First-principles data

HSE06 gives an N dangling bond (backed by two Ga and one Al) near the interface of SiO2 on the polar faces of Al0.25Ga0.75N (in the Al0.25Ga0.75N, 1.1 Å away from interface 2 with SiO2, nitrogen face (000-1)) (remark: one site in one model; this method failed its lab check on Si and SiC) a Fermi level position above the Al0.25Ga0.75N VBM where the stable charge state changes between 0 and -1 of 1.75 eV.

HSE06 on r2SCAN geometries predicts that an O atom (bonded to 1 In and 2 Zn at 1.87 to 2.06 Å) in a-InGaZnO4 (defect-free quenched configuration #8) (remark: such values missed their lab check; a learned potential made the glass) has a C_Q(¹⁷O) of 5.33 MHz.

HISS predicts that Mo_i in monoclinic HfO2 (N↑ − N↓ equivalent to 1 μB at q = -3 and 0 μB at q = -4) (remark: one charge is never the lowest (negative U); the host also self-traps holes; such values missed their lab check) has a full width at half maximum of the emission band at 0 K for hole capture at charge -4 of 0.40 eV.

RPBE on r2SCAN+rVV10 geometries gives one Ag atom on free-standing monolayer 1H-MoS2 with two S vacancies, one in each face and as close as they can be (remark: the same calculation in r2SCAN+rVV10 missed its lab check) a binding strength at the deepest site, measured from the isolated atom (positive if bound) of 1.37 eV, a penetration transition-state energy vs. free atom of 3.27 eV, an energy relative to an adatom on the pristine sheet at its deepest site of -1.21 eV and an energy at the through-sheet saddle point with respect to an adatom on the defect-free sheet of 3.42 eV.

r2SCAN+rVV10//rev-vdW-DF2 gives CH3CH2CH3 on the (111) surface of iridium (remark: the same calculation in rev-vdW-DF2 missed its lab check) an E_ads (negative if bound) of -0.55 eV and a formation energy referenced to gas-phase CH4 and H2 of 0.96 eV.

LDA predicts that polar orthorhombic (Pca21) ZrO2 with Cd on 6.25% of the cation sites and compensating vacancies on 3.12% of the O sites (fully relaxed, single Zr30Cd2O62 SQS) (remark: not checked against measurements) has a K_VRH of 212 GPa and a Hill shear modulus, GH of 94 GPa.

PBEsol ΔSCF on r2SCAN geometries gives P_Si in sinoite (Si2N2O) (charge +1, atom: Si with 1 O at 1.69 Å and 3 N at 1.71 to 1.72 Å, 3.2 Å from the defect) (remark: such values missed their lab check; the frozen core may make Si's shifts 10 to 20% too large) a binding-energy shift of the Si 2p photoemission peak from its position in the defect-free material of 0.91 eV.

r2SCAN+rVV10 predicts that the etch step (*O)SnF3 + HF(g) + H2O(g) → *OH + H2O(g) + SnF4(g) (HF breaking the last Sn-O back bond, with H2O as the proton's relay; once the site has reacted with 2 HF; Sn in place of the reacting Si atom; the site also has a dative bond to *OH) on OH-terminated SiO2(101) (α-cristobalite, single silanols, 4.9 OH nm⁻²) (1.63 nm² slab model) (remark: the saddle covers only a later part of the step) has a vibrational zero-point correction to the saddle-point energy relative to the infinitely separated reactants of 0.17 eV.

transition-state theory on rev-vdW-DF2//r2SCAN+rVV10 predicts that the reaction Mo(NtBu)2(NMe2)2 → Mo(NtBu)2(NMe2)* + NMe2* (Mo(NtBu)2(NMe2)2 = bis(tert-butylimido)bis(dimethylamido)molybdenum) at a full inhibitor layer of trimethoxy(propyl)silane (bound by Si(nPr)(OMe)3 → SiC5H13O2* + CH3O*; 1.7 per nm²), less one molecule per cell, on bare TiN(100) slab (1.78 nm² surface unit cell, gas-phase pressure of 10 Pa) (remark: not checked against measurements; from a constrained structure, not a true saddle; with estimated vibrations) has a log10 of net reaction events per site per second at 150 °C, disregarding competing reactions of -20.0, a log10 of net reaction events per site per second at 250 °C, disregarding competing reactions of -17.6 and a log10 of net reaction events per site per second at 350 °C, disregarding competing reactions of -15.9.

r2SCAN predicts that GaN (space group P63mc) (wurtzite structure, in shear on (11-20) along [0001], other stresses relaxed) has a G (small strain) of 97 GPa.

RPBE-D3//r2SCAN+rVV10 gives Zr(NEtMe)4 adsorbed on bare MgO(100) (intact molecule, surface coverage 0.71 nm^-2) (remark: not checked against measurements) an adsorption energy E_ads (negative = exothermic) of -2.13 eV.

r2SCAN+rVV10 predicts that the polar Pca2₁ phase of ZrO2 with 3.12 cat.% Lu and 3.12 cat.% Nb (stress-free, one Zr30LuNbO64 SQS, homogeneous ferroelectric reversal along the tetragonal-mediated path) has an anion switching displacement relative to the cations (mean) of 0.575 Å and an effective charge per anion over the polarisation reversal path of -1.97 e.